First-principles data

- AlGaMn2O5 in P6_3/mmc, #194: PBE+U lattice constant a 3.232 Å, lattice constant c 23.38 Å
- O6Si2Zr in C222, #21, at 4.5 GPa: r2SCAN meta-GGA lattice constant a 5.106 Å, lattice constant b 9.692 Å, lattice constant c 5.933 Å, density 2.753 g/cm³, mean distance to the nearest neighbour 1.638 Å, shortest distance from O to its first shell of neighbours 1.596 Å
- Ga4InSb5 in Cm, #8: DFT (PBEsol) lattice constant a 14.50 Å, lattice constant b 4.378 Å, lattice constant c 10.71 Å, density 5.625 g/cm³, mean distance to the nearest neighbour 2.658 Å, β of the conventional cell 119.5 °
- PbSi4Ge5 in I-4m2, -2% biaxial strain in the (001) plane: r2SCAN meta-GGA lattice constant a 3.930 Å, lattice constant c 29.11 Å, density 5.043 g/cm³, mean distance to the nearest neighbour 2.421 Å, shortest distance from Si to its first shell of neighbours 2.387 Å, longest distance from Si to its first shell of neighbours 2.408 Å